Computed values

## rhombohedral LaAlO3, Ru_i
HSE06 results
remark: a lower state may be missing; a further charge may be stable; this method missed its lab check
highest stable defect charge state: 4 e
q_min (lowest stable charge state): 0.00 e

## a-InGaZnO4 (cooling rate 3 K/ps), O atom (of a hydroxyl; neighbours Zn at 1.90 Å (which has 4 O), Zn at 1.95 Å (4 O), Zn at 2.03 Å (5 O); H at 1.032 Å; 1.03 Å from the defect) at interstitial H (charge +1; as a hydroxyl; nearest metals Zn at 2.3 Å, Zn at 2.4 Å, Zn at 2.5 Å, Ga at 2.6 Å and In at 2.9 Å), spectral broadening 1 eV, measured ZnO peak used as the energy calibration standard
LAK with a full core hole on r²SCAN geometries results
remark: not checked against measurements; a learned potential made the glass; includes a lasting rearrangement of the glass
O K-edge absorption intensity at the top of peak 1 of 4 (as a cross section): 1.19 Mb
absolute height of the 2nd of 4 peaks in the oxygen K-edge absorption spectrum: 1.17 Mb
σ_peak (O K-edge XAS, peak 3 of 4): 1.12 Mb
O K-edge XAS peak cross-section (peak 4 of 4): 0.38 Mb